Formula  Space group  System  Functional  Remark  Integrated spin magnetization in the atom's Voronoi volume [electrons]
monoclinic ZrO2  P21/c  Cl on O's site next to La on Zr's site, charge +1, spin 1/2, on the O site with 3 Zr at a mean 2.09 Å, about C1 symmetry, nucleus: La with 6 O at 2.25 to 2.46 Å and 1 Cl at 2.84 Å, part of the defect, 3.75 Å from the atom with the most spin  DD-PBE0 on HSE06 geometries  this charge is never the stable one  0.000